Q: What does PBEsol give for Pt$_{6}$Ag$_{2}$Zn [Fmmm]?
A: The mean density of states in a window of roughly ±0.2 eV centred on E$_{F}$ is 0.937 states/eV per atom.

Task: estimate the r2SCAN result for SnSiP$_{2}$ [I-42d].
Answer: mean density of states in a window of roughly ±0.2 eV centred on E$_{F}$ 0.115 states/eV per atom